Simulation summary

orthorhombic intermetallic DyFe6Ga6 (Immm) was studied in r²SCAN (remark: 4f moments left out), where its net moment equals 1.01 μB per atom.

Within r²SCAN+rVV10, orthorhombic HfGe4Bi5 (Pca21) is found to have a net moment of 0.00 μB per atom.

Within r²SCAN, rhombohedral intermetallic LaTiAg6 (R3m) (remark: the magnetic order is undecided) is found to have a net moment of 0.00 μB per atom.

Within r²SCAN, tetragonal hafnium zirconium carbide (Hf6Zr2C) (I4/mmm) is found to have a net moment of 0.00 μB per atom.

Within r²SCAN, orthorhombic niobium nickel germanide (NbNiGe) (Pnma) is found to have a net moment of 0.00 μB per atom.

hexagonal yttrium zirconium nickel silicide (YZrNi2Si2) (P-6m2) was studied in r²SCAN, where its net moment equals 0.00 μB per atom.

YCo3Ti2N4 (C2/m) was studied in r²SCAN (remark: the magnetic order is undecided), where its net moment equals 0.55 μB per atom.

Within r²SCAN+U, trigonal sodium manganese oxide (Na2Mn3O4) (P-3m1) is found to have a net moment of 0.00 μB per atom.

ScPdB (Cmcm) was studied in r²SCAN, where its net moment equals 0.00 μB per atom.

Within r²SCAN, tetragonal Mn2GeO4 (I-42d) is found to have a net moment of 0.00 μB per atom.

Within r²SCAN, hexagonal intermetallic Ni2Au (P6/mmm) (remark: the magnetic order is undecided) is found to have a net moment of 0.00 μB per atom.

Within r²SCAN+U, orthorhombic rubidium silver iron fluoride (RbAgFeF6) (Imma) is found to have a net moment of 0.00 μB per atom.

Within r²SCAN+U+rVV10, triclinic Co2Mo2Te2O13 (P1) is found to have a net moment of 0.00 μB per atom.

pseudobrookite-type Al2TiO5 was studied in r²SCANh, where its net moment equals 0.00 μB per atom.

monoclinic vanadium tungsten oxide (V2WO7) (P21/c) was studied in r²SCAN+U (remark: the magnetic order is undecided), where its net moment equals 0.00 μB per atom.

Within r²SCAN, orthorhombic Co4GeSi (Pmn21) is found to have a net moment of 0.54 μB per atom.

Mn2AuGa (I4/mmm) was studied in r²SCAN, where its net moment equals 0.00 μB per atom.

Within r²SCAN, orthorhombic MgB2O4 (Cmce) is found to have a net moment of 0.00 μB per atom.

Within r²SCAN, tetragonal chromium titanium tantalum sulfide (CrTiTaS2) (I4mm) is found to have a net moment of 0.00 μB per atom.

LuFe2SiC (Cmcm) was studied in r²SCAN, where its net moment equals 0.00 μB per atom.

hexagonal tantalum nitride (TaN2) (P-6m2) was studied in r²SCAN, where its net moment equals 0.00 μB per atom.

monoclinic tungsten oxide (WO2) (P21/m) was studied in r²SCAN+rVV10, where its net moment equals 0.00 μB per atom.

rhombohedral intermetallic Y2SnBi (R-3m) was studied in r²SCAN, where its net moment equals 0.00 μB per atom.

Within r²SCAN+rVV10, tetragonal ScSbO (P4/nmm) is found to have a net moment of 0.00 μB per atom.

alpha-BeSO4 was studied in r²SCAN, where its net moment equals 0.00 μB per atom.

Within r²SCAN, cubic manganese iron germanide (Mn2Fe3Ge) (P4332) (remark: the magnetic order is undecided) is found to have a net moment of 2.52 μB per atom.

tetragonal intermetallic Ti6IrCu (P4/mmm) was studied in r²SCAN (remark: the magnetic order is undecided), where its net moment equals 0.79 μB per atom.

cubic HgGa6GeAs8 (F-43m) was studied in r²SCAN+rVV10, where its net moment equals 0.00 μB per atom.

monoclinic VSb2Se7 (C2/m) was studied in r²SCAN+rVV10 (remark: the magnetic order is undecided), where its net moment equals 0.00 μB per atom.

Within r²SCAN, hexagonal intermetallic Co5Ni (P-62m) is found to have a net moment of 1.58 μB per atom.

Re5Tc4Ge (Amm2) was studied in r²SCAN, where its net moment equals 0.00 μB per atom.

Within HSE06+D3, monoclinic PdTe2O5 (C2/c) is found to have a net moment of 0.00 μB per atom.